DFT results

| crystal | functional | shortest bond from adsorbate C to surface Rh [Å] | F-C bond length within the adsorbate [Å] | C-H bond length within the adsorbate [Å] |
|---|---|---|---|---|
| CHF2 adsorbed on Rh(100) | rev-vdW-DF2 | 2.03 | 1.39 | 1.10 |